Simulation summary

At the DFT (r2SCAN) level, tetragonal KSrZn2F8 in I-4 shows a minimum Zn–F interatomic distance of 1.86 Å, a minimum Sr–F interatomic distance of 2.48 Å and a minimum K–F interatomic distance of 2.62 Å.

According to r2SCAN+U, triclinic MgZrV2O6 in P1 has a minimum V–O interatomic distance of 1.94 Å, a minimum Zr–O interatomic distance of 2.03 Å and a minimum Mg–O interatomic distance of 2.04 Å.

At the DFT (r2SCAN) level, orthorhombic LaMn5Ge3 in Cmcm shows a minimum Mn–Ge interatomic distance of 2.48 Å, a shortest Mn–Mn distance of 2.59 Å and a minimum La–Ge interatomic distance of 3.16 Å.

According to DFT (r2SCAN), monoclinic CaTi2O5 in C2 has a minimum Ti–O interatomic distance of 1.79 Å and a minimum Ca–O interatomic distance of 2.35 Å.

At the DFT (r2SCAN) level, IrIn3Sn in C2/m shows a minimum Ir–In interatomic distance of 2.69 Å and a minimum Ir–Sn interatomic distance of 2.70 Å.

According to r2SCAN+rVV10, Cs3KOBr2 in Immm has a minimum K–O interatomic distance of 2.61 Å, a minimum Cs–O interatomic distance of 2.80 Å and a minimum Cs–Br interatomic distance of 3.63 Å.

According to DFT (r2SCAN), orthorhombic La12MgNi5 in Immm has a shortest Ni–Ni distance of 2.70 Å, a minimum La–Ni interatomic distance of 2.75 Å and a minimum La–Mg interatomic distance of 3.57 Å.

At the DFT (r2SCAN) level, Ba6H8S in R-3 shows a minimum Ba–H interatomic distance of 2.63 Å and a minimum Ba–S interatomic distance of 3.15 Å.

At the DFT (r2SCAN) level, monoclinic TlFeVSe3 in P21/m shows a minimum Fe–Se interatomic distance of 2.33 Å, a minimum V–Se interatomic distance of 2.59 Å and a minimum Tl–Se interatomic distance of 3.11 Å.

At the r2SCAN+U+rVV10 level, CoOBr2 in Immm shows a minimum Co–O interatomic distance of 1.75 Å and a minimum Co–Br interatomic distance of 2.58 Å.

According to r2SCAN+U, MgMnV2O6 in Cm has a minimum V–O interatomic distance of 1.64 Å, a minimum Mg–O interatomic distance of 1.96 Å and a minimum Mn–O interatomic distance of 1.98 Å.

According to DFT (r2SCAN), monoclinic ZrTi2Pd4As4 in Pm has a minimum Pd–As interatomic distance of 2.43 Å, a minimum Ti–As interatomic distance of 2.64 Å and a minimum Zr–As interatomic distance of 2.66 Å.